| Crystal | Symmetry | System | Functional | Electronic DOS in a window of about ±0.4 eV centered on the Fermi energy [states/eV per atom] |
|---|---|---|---|---|
| AgCuIn | No. 187 | at 9 GPa | DFT (r2SCAN) | 0.197 |
| IrGe | Pnma | - | r2SCAN+SOC | 0.512 |